Calculated properties

Crystal & Space group & System & Functional & Remark & Result & lab value \\
\hline
3C-SiC & F-43m & Cu substituting for Si, 1 in 27 & r2SCAN & doubtful & calculated maximum bandgap in the neighbourhood of the Fermi energy 0.928 eV & undoped SiC (3C, F-43m): band gap 2.39 eV \\
FeCs$_3$Br$_5$ & I4/mcm, no. 140 & - & B3LYP & - & calculated maximum bandgap in the neighbourhood of the Fermi energy 3.377 eV; calculated highest occupied to lowest unoccupied eigenvalue gap 3.377 eV; maximum spin magnetic moment on a single atom 3.542 μ_B & - \\